Task: estimate the r2SCANh+SOC result for Ca3Sn2PbTe6 [C2/m].
Answer: energy of mixing from CaSnTe2 and CaPbTe2 in the P4/mmm structure -0.253 meV/atom

Task: estimate the HSE result for Ca3SnPb2Te6 [C2/m].
Answer: energy of mixing from CaSnTe2 and CaPbTe2 in the P4/mmm structure 0.426 meV/atom